We ran r2SCAN+rVV10 on monoclinic Sr3Au4Bi2 (space group C2/m) and found that its real part of the dielectric constant at a wavelength of 633 nm is 11 and its ε2 at 633 nm is 19.
We ran r2SCAN+rVV10 on monoclinic Cs2LiPaSe4 (space group P2/m) and found that its calculated min. direct gap (incl. SOC) is 1.20 eV.
We ran DFT-r2SCAN on Pd6AgZn2 (space group Fmmm) and found that its silver electric field gradient (Vzz) is -1.27 ×10²¹ V/m², its EFG asymmetry parameter η at the Ag site is 0.73, its zinc electric field gradient (Vzz) is -1.02 ×10²¹ V/m², its EFG asymmetry parameter η at the Zn site is 0.34, its modulus of the zinc nuclear quadrupole coupling e²Qq/h is 3.00 MHz and its maximum zinc nuclear quadrupole resonance (NQR) frequency is 0.880 MHz.
When tetragonal TaVO4 (space group I4_1md) is calculated with r2SCAN+U, the incompressibility is 231 GPa.
When NiRhPdSn (space group I-4m2) is calculated with DFT-r2SCAN, the Ni 3d orbital occupancy per atom is 8.8, the occupied Ni 3d band centre relative to EF is -1.77 eV, the Rh 4d orbital occupancy per atom is 8.5, the occupied Rh 4d band centre relative to EF is -2.49 eV, the Pd 4d orbital occupancy per atom is 9.3 and the occupied Pd 4d band centre relative to EF is -3.58 eV.
We ran r2SCAN+rVV10 on monoclinic TaNi2Te3 (space group P2_1/m) and found that its imaginary dielectric function ε2 (interband only) at 0.5 eV is 23, its imaginary dielectric function ε2 (interband only) at 0.75 eV is 12, its imaginary dielectric function ε2 (interband only) at 1 eV is 9.4, its imaginary dielectric function ε2 (interband only) at 1.25 eV is 9.3, its imaginary dielectric function ε2 (interband only) at 1.5 eV is 10 and its imaginary dielectric function ε2 (interband only) at 2 eV is 14.
We ran DFT-r2SCAN on monoclinic Sc4SiPTe2 (space group P2/m) and found that its stiffness coefficient c46 is 15.1 GPa.
When FeCo2RhN (space group P4/mmm) is calculated with DFT-r2SCAN, the volume per atom is 10.9 Å³/atom.
When Ni2RhSb (space group P4/mmm) is calculated with DFT-r2SCAN, the mean atoms-in-molecules (AIM) basin volume for Ni is 11.2 Å³, the mean atoms-in-molecules (AIM) basin volume for Rh is 15.5 Å³ and the mean atoms-in-molecules (AIM) basin volume for Sb is 15.9 Å³.
When tetragonal Li2HfZrO2N2 (space group P4/mmm) is calculated with DFT-r2SCAN, the Hf 5d orbital occupancy per atom is 1.9, the occupied Hf 5d band center relative to the valence band maximum is -3.08 eV, the Zr 4d orbital occupancy per atom is 2.0, the occupied Zr 4d band center relative to the valence band maximum is -3.10 eV, the O 2p orbital occupancy per atom is 5.1 and the occupied O 2p band center relative to the valence band maximum is -2.58 eV.
When orthorhombic Ti6MnRu5 (space group Immm) is calculated with DFT-r2SCAN, the D(EF) is 0.24 per eV per atom.
When monoclinic Hf2Al3Si2 (space group C2/m) is calculated with DFT-r2SCAN, the Hf 5d orbital occupancy per atom is 3.4, the occupied Hf 5d band centre relative to EF is -3.07 eV, the Al 3p orbital occupancy per atom is 2.1, the occupied Al 3p band centre relative to EF is -4.85 eV, the Si 3p orbital occupancy per atom is 2.9 and the occupied Si 3p band centre relative to EF is -4.78 eV.
When tetragonal MnInTaO6 (space group P4_2nm) is calculated with r2SCAN+U, the mean atoms-in-molecules (AIM) basin volume for Mn is 6.7 Å³, the mean atoms-in-molecules (AIM) basin volume for In is 11.2 Å³, the mean atoms-in-molecules (AIM) basin volume for Ta is 9.1 Å³ and the mean atoms-in-molecules (AIM) basin volume for O is 12.3 Å³.
We ran DFT-r2SCAN on orthorhombic Y3RhPd2InSn2 (space group Amm2) and found that its rhodium electric field gradient (Vzz) is 8.31 ×10²¹ V/m², its EFG asymmetry parameter η at the Rh site is 0.08, its palladium electric field gradient (Vzz) is 16.8 ×10²¹ V/m², its EFG asymmetry parameter η at the Pd site is 0.12, its modulus of the palladium nuclear quadrupole coupling e²Qq/h is 269 MHz and its maximum palladium nuclear quadrupole resonance (NQR) frequency is 80.4 MHz.
When RbBiMnF6 (space group P312) is calculated with r2SCAN+U, the density-of-states mass of conduction electrons is 0.70 m₀, the electron effective density of states (Nc) at 300 K is 1.5e+19 cm^-3, the E(next same-spin CB) − E(lowest CB) is 1.76 eV, the energy separation to the opposite-spin conduction band minimum is 0.09 eV, the DOS effective mass m*_DOS (holes) is 23 m₀ and the VB effective density of states at 300 K is 2.8e+21 cm^-3.
We ran r2SCAN+rVV10 on hexagonal RbHgSb (space group P6_3/mmc) and found that its average Rb Bader charge is 0.77 e, its average Hg Bader charge is -0.29 e and its average Sb Bader charge is -0.48 e.
When monoclinic Li2HoBiS4 (space group P2/m) is calculated with DFT-r2SCAN, the nearest-neighbour Li–S distance is 2.70 Å, the nearest-neighbour Ho–S distance is 2.73 Å and the nearest-neighbour Bi–S distance is 2.80 Å.
When hexagonal Er3NiGaS7 (space group P6_3) is calculated with DFT-r2SCAN, the largest local spin moment inside an atomic sphere, neglecting 4f moments is 1.36 Bohr magnetons, the average spin splitting in the highest 1 eV of occupied states is 0.026 eV, the average spin splitting within 1 eV above the conduction band minimum is 0.013 eV and the stabilization energy of the best altermagnetic state over the best competing magnetic state is -0.1 meV per magnetic atom.
When trigonal Cs3Mg2HgCl9 (space group P-3m1) is calculated with DFT-HSE06, the calculated minimum direct band gap is 3.45 eV, the bandgap calculated with spin–orbit coupling (SOC) is 3.34 eV and the calculated min. direct gap (incl. SOC) is 3.40 eV.
When MgNi6ZnN2 (space group Fm-3m) is calculated with DFT-r2SCAN, the E_f is -0.18 eV atom⁻¹.
We ran DFT-r2SCAN on tetragonal Sc2Ga9Al (space group P4/mmm) and found that its hyperbolic spectral bandwidth Δ(ħω) is 0.00 eV and its mean imaginary part of the interband dielectric function from 800 to 2500 nm is 87.
When Ba2YbCu3O7 (space group Pmmm) is calculated with DFT-HSE06, the calculated electronic band gap is 0.00 eV.
When Fr4ZnAs2 (space group R-3m) is calculated with r2SCAN+rVV10, the Zn 3d orbital occupancy per atom is 10, the occupied Zn 3d band center relative to the valence band maximum is -6.79 eV, the As 4s orbital occupancy per atom is 1.8, the occupied As 4s band center relative to the valence band maximum is -9.38 eV, the As 4p orbital occupancy per atom is 4.7 and the occupied As 4p band center relative to the valence band maximum is -0.89 eV.
When C7H6N6O2 (space group P-1) is calculated with DFT-HSE06, the calculated minimum direct band gap is 3.08 eV and the bandgap calculated with spin–orbit coupling (SOC) is 3.03 eV.
When AuMo6Se6 (space group C2/m) is calculated with r2SCAN+rVV10, the nearest-neighbour Au–Se distance is 2.51 Å and the nearest-neighbour Mo–Se distance is 2.56 Å.
We ran r2SCAN+U on monoclinic BaIn2TiF8 (space group P2/m) and found that its E_f is -3.13 eV atom⁻¹.
When orthorhombic Sc2MgMo (space group Pmmm) is calculated with DFT-r2SCAN, the unscreened plasma frequency is 3.72 eV, the root-mean-square Fermi velocity is 3.25 ×10⁵ m/s, the ρ·λ is 12.5 ×10⁻¹⁶ Ω m², the smallest intraband plasma frequency is 3.39 eV, the largest principal value of ωp is 4.04 eV and the resistivity × MFP along the best axis is 10.9 ×10⁻¹⁶ Ω m².
We ran DFT-HSE06 on hexagonal SrAgP (space group P6_3/mmc) and found that its calculated electronic band gap is 0.90 eV.
We ran DFT-r2SCAN on cubic Cr4RhPd (space group F-43m) and found that its Cr 3d orbital occupancy per atom is 5.0, its occupied Cr 3d band centre relative to EF is -2.35 eV, its Rh 4d orbital occupancy per atom is 8.3, its occupied Rh 4d band centre relative to EF is -2.53 eV, its Pd 4d orbital occupancy per atom is 9.2 and its occupied Pd 4d band centre relative to EF is -3.31 eV.
When tetragonal BaU4O10 (space group I4/mmm) is calculated with r2SCAN+U, the net spin magnetisation including spin-orbit coupling is 5.51 μB per formula unit.
We ran DFT-r2SCAN on tetragonal Sc5PtGa4 (space group P4/mmm) and found that its (ρλ)_max (worst transport axis) is 43.3 ×10⁻¹⁶ Ω m².
We ran DFT-r2SCAN on tetragonal Sc2CoCu2 (space group I4/mmm) and found that its d(log moment)/d(log volume) is 1.98 and its incompressibility K is 107 GPa.